Computed values

r2SCAN gives monoclinic Na2ZrTeS2 in C2/m a conduction-band effective mass of 1.10 m0.
r2SCAN + spin-orbit coupling predicts that triclinic C14H14Cu2I2N4 in P-1 has a spin splitting of the valence band of 0.00 meV, a coefficient α of the SOC-induced valence-band spin splitting of 0.00 eV Å, a CB spin splitting of 0.00 meV and a CB spin-splitting coefficient α of 0.00 eV Å.
r2SCAN predicts that Zr4Fe in I4/m has a total magnetic moment per atom of 0.00 μ_B/atom.
r2SCAN+U gives CuFeRhO4 in C2221 a minimum Cu–O interatomic distance of 1.96 Å, a minimum Fe–O interatomic distance of 2.02 Å and a minimum Rh–O interatomic distance of 2.04 Å.
r2SCAN predicts that BaCaAg4In2 in R-3m has an In 5p orbital occupancy per atom of 3.0 and an indium 5p band centre (filled states only, Fermi level at zero) of -2.11 eV.
r2SCAN+rVV10 gives orthorhombic Cs2CrTiS4 in Fddd an electric field gradient V_zz at Cs of 5.64 ×10²¹ V/m², an asymmetry parameter of the electric field gradient at Cs of 0.20, a Cs quadrupolar coupling magnitude of 0.468 MHz, a max. NQR freq. (Cs) of 0.100 MHz, an electric field gradient V_zz at Cr of 3.80 ×10²¹ V/m² and an asymmetry parameter of the electric field gradient at Cr of 0.94.
r2SCAN predicts that tetragonal MnCu15Au4 in P4/mmm has an average QTAIM charge of Mn of 0.70 e, an average QTAIM charge of Cu of 0.11 e and an average QTAIM charge of Au of -0.59 e.
r2SCAN predicts that WPtCu in P4/nmm has a cell volume per atom of 14.2 Å^3/atom.